Computed values

Q: What does r2SCAN+D3(BJ) give for lutetium sesquitelluride in R-3m?
A: The m_e* is 0.37 m0.

Task: estimate the GLLB-SC result for PbGa2Te4 in Cccm.
Answer: m_e* 0.29 m0

Q: What does r2SCAN+rVV10 give for NiN4H6O4 in C2/m (pressure: 2 GPa) (remark: doubtful)?
A: The m_e* is 1.69 m0.

Task: estimate the PBEsol result for NaAgBaSe2 in Cmme.
Answer: m_e* 0.15 m0

Q: What does PBEsol give for OsNaCsO4 in I-4 (under uniaxial strain of +1% in the [001] direction)?
A: The m_e* is 3.61 m0.

Task: estimate the EV93 result for ZnPb5Se6 in C2/m.
Answer: m_e* 0.25 m0

Task: estimate the PBEsol result for SnPb3Se2Te2 in P4mm.
Answer: m_e* 0.36 m0

Task: estimate the r²SCAN result for Al3Ga2NP4 in R3m.
Answer: m_e* 0.19 m0

Task: estimate the r2SCAN+D3(BJ)-ATM result for C7H8Cl2O4 in C2.
Answer: m_e* 4.97 m0

Q: What does HSE06 give for wurtzite magnesium telluride (under uniaxial strain of -4.5% in the [11-20] direction)?
A: The m_e* is 0.18 m0.

Experimentally, unstrained Nb2O5 (phase not stated) has an electron mass of 3 m_e (density-of-states).
Q: What does PBEsol give for N-niobia in C2/m (+2% isotropic strain within the (001) plane)?
A: The m_e* is 0.76 m0.

Q: What does PBEsol give for HgCa2O2Cl2 in C2/m?
A: The m_e* is 0.62 m0.